crystal & symmetry & method & remark & average effective mass of holes [m_0] \\
\hline
CdMg5O6 & C2/m & r2SCAN+rVV10, averaged at 300 K & - & 1.29 \\
TaCuO3 & R-3c & r2SCAN, averaged at 300 K, over all directions & - & 3.51 \\
Ag8Cd16Al7SbS32 & I-42m & r2SCAN, without spin-orbit coupling, averaged at 300 K, over all directions & - & 4.06 \\
BiScTeO6 & P-31c & r2SCAN+rVV10, without spin-orbit coupling, averaged at 300 K, over all directions & - & 0.66 \\
yttrium indium oxide & P6_3cm & r2SCAN+rVV10, averaged at 300 K & - & 2.48 \\
perovskite scandium chromite & - & r2SCAN+U+rVV10, without spin-orbit coupling, averaged at 300 K, over all directions & - & 4.93 \\
BiSrO2Cl & Cmcm & r2SCAN+rVV10, averaged at 300 K & - & 2.52 \\
Be2Sn2As3P & C2 & r2SCAN+rVV10, averaged at 300 K & - & 0.34 \\
Ga2MgSiN4 & I-42m & r2SCAN, averaged at 300 K, over all directions & - & 1.24 \\
CaLa2SnO6 & R-3 & r2SCAN, averaged at 300 K, over all directions & - & 1.48 \\
Ag3Sc(PO4)2 & C2/m & r2SCAN+rVV10, averaged at 300 K & - & 5.37 \\
SnIn2O5 & Pnnm & r2SCAN, averaged at 300 K, over all directions & - & 1.97 \\
monoclinic lanthanum tantalate & - & r2SCAN+rVV10, averaged at 300 K & - & 3.19 \\
low-pressure magnesium boron nitride & - & r2SCAN, averaged at 300 K, over all directions & - & 3.24 \\
Zn2SrAs2 & P-3m1 & r2SCAN+rVV10, without spin-orbit coupling, averaged at 300 K, over all directions & - & 0.33 \\
Ga2Si2O7 & P21/c & r2SCAN+rVV10, averaged at 300 K & - & 6.45 \\
titanium(IV) carbonate & P2_1/c & r2SCAN, averaged at 300 K & - & 2.45 \\
rhombohedral barium titanium oxide & R3m & r2SCAN+rVV10, averaged at 300 K & - & 2.02 \\
Nb3K2F9 & C2/m & r2SCAN+rVV10, averaged at 300 K & or more & 50.00 \\
AlCdSbS & Cc & r2SCAN+rVV10, without spin-orbit coupling, averaged at 300 K, over all directions & - & 0.76 \\
K2TeS3 & P-3 & r2SCAN+rVV10, without spin-orbit coupling, averaged at 300 K, over all directions & - & 2.11 \\
pyrophanite (manganese(II) titanate) & R-3 & r2SCAN+U, without spin-orbit coupling, averaged at 300 K, over all directions & - & 6.35 \\
Zn2PN3 & Cmc2_1 & r2SCAN, without spin-orbit coupling, averaged at 300 K, over all directions & - & 0.90 \\
ZnBa2Si2O7 & C2/c & r2SCAN+rVV10, without spin-orbit coupling, averaged at 300 K, over all directions & - & 3.43 \\
YAs15O24 & Pm & r2SCAN, averaged at 300 K, over all directions & - & 19.48 \\
CaPb3Se4 & Cmmm & r2SCAN, averaged at 300 K, over all directions & - & 0.17 \\
CaLaMgTaO6 & Pc & r2SCAN+rVV10, averaged at 300 K & - & 6.89 \\
Sr8As5I & I-4 & r2SCAN+rVV10, without spin-orbit coupling, averaged at 300 K, over all directions & - & 0.84 \\
hexagonal Li2O2 & P63/mmc & r2SCAN, averaged at 300 K, over all directions & - & 3.79 \\
cadmium metagermanate ilmenite & R-3 & r2SCAN, averaged at 300 K, over all directions & - & 3.17 \\
BaSn(BO3)2 & R-3 & r2SCAN, averaged at 300 K, over all directions & - & 5.51 \\
beryllium diphosphide & C2/c & r2SCAN+rVV10, averaged at 300 K & - & 0.38 \\